NiFeB2 (space group No. 26), +0.75% shear strain between [001] and [010]
functional: PBE
remark: doubtful
density of states within about 0.2 eV of the Fermi level: 0.215 states/eV per atom

rhombohedral BiFeO3 (space group R3c), at 5 GPa
functional: mBJ
magnetic moment: 0.00 μB/atom
measured: BiFeO3 (perovskite): saturation moment per atom = 0.01 μB (in a saturating field, 5 K, weak ferromagnetism of canted antiferromagnet, epitaxial film, SQUID magnetometry)